DFT results

[BLYP] Al2GaInB2Sb6 (Cm, #8) (remark: doubtful: it includes the strain energy of another functional's geometry): energy of mixing from InAlBSb3 and GaAlBSb3 in the P3m1 structure = 3.885 meV/atom